DFT results

1. InGaZnO4 in a low-density amorphous state at 4.75 g/cm³, O atom (bonded to 1 In and 2 Zn; 2.32 Å from the defect) at interstitial H (charge +1; as a hydroxyl; nearest metals Zn at 2.4 Å, Ga at 2.5 Å, Zn at 2.7 Å, Zn at 3.3 Å and Zn at 3.3 Å): r2SCAN meta-GGA (remark: such values missed their lab check; a learned potential made the glass; includes a lasting rearrangement of the glass) electric quadrupole coupling constant C_Q of the O-17 nucleus 4.52 MHz, η_Q 0.24